Calculated properties

Compound & Case & Method & Remark & log k (base 10, s⁻¹) referenced to the adsorbed state, T = 100 °C & log k (base 10, s⁻¹) referenced to the adsorbed state, T = 200 °C & log k (base 10, s⁻¹) referenced to the adsorbed state, T = 300 °C & log k (base 10, s⁻¹) referenced to the adsorbed state, T = 400 °C \\
\hline
α-cristobalite SiO$_2$(101) surface with a single-silanol density of 4.9 nm⁻² & reaction O-H* + Hf(MeCp)2Me(OMe) → O-Hf(MeCp)2(OMe)* + CH4 (first ligand exchange), surface cell area 1.63 nm² & transition-state theory on rev-vdW-DF2//r2SCAN+rVV10 & r2SCAN+rVV10 missed its lab check on barriers; a higher saddle may lie on the way & 1.5 & 3.9 & 5.4 & 6.5 \\